[DFT-r2SCAN] PuFeCd2O6 [R-3], Mössbauer hyperfine parameters of 57Fe: δ(Fe) relative to α-Fe = 0.44 mm/s, electric quadrupole splitting at the iron nucleus = 0.07 mm/s, zz component of the Fe electric-field-gradient tensor in its principal axis system = 0.38 ×10²¹ V/m², EFG asymmetry (Fe) = 0.62, spin magnetic moment in the Fe atomic sphere = 3.89 Bohr magnetons
[r2SCAN shifted to the HSE06 gap] SnAgGeO5 [C2/c]: calculated E_onset − Eg = 0.09 eV, E_onset (direct absorption, α = 10/μm) = 2.31 eV, coefficient of direct absorption for 589 nm light = 0.00 per μm, photovoltaic efficiency limit of a 0.5 μm film from direct optical transitions = 14.9 %
[r2SCAN+rVV10] Cs2KTlO3 [C2/m]: volume per atom = 23 A^3/atom
[DFT-r2SCAN] Be2Ru [P63/mmc]: 450 nm reflectance = 61 %, 550 nm reflectance = 64 %, 633 nm reflectance = 65 %, 650 nm reflectance = 66 %
[r2SCAN+rVV10] NpBi2K3Te6 [C2/m]: maximum sphere-projected spin moment = 3.85 Bohr magnetons
[r2SCAN+U] NiCo2Mn3P6O24 [P1]: effective electron mass at 16° to the [1−10] direction = 1.1 m_e, me* at 16° from the ab-plane normal = 1.1 m_e, effective electron mass at 3° to the [110] direction = 1.2 m_e
[r2SCAN shifted to the HSE06 gap] LaAu2S4O16 [C2/m]: refractive index at 589 nm for light polarized at 13° to a = 1.69, refractive index at 589 nm at 32° to the c axis = 1.94, n (E ∥ b, λ = 589 nm) = 2.12
[r2SCAN+rVV10] Ca4Ag3Bi8 [P-4m2]: L* (CIELAB colour) = 80, color coordinate a* = 12, CIELAB yellow-blue coordinate b* = 21, chroma (C*ab) = 24